Computed values

Within r2SCAN, Co2O (Pnnm) is found to have an electronic density of states near the Fermi level (within about 0.4 eV) of 0.772 states/eV per atom, a spin polarization near the Fermi level of -82.62 % and a highest spin magnetic moment among all atomic sites of 2.094 μ_B.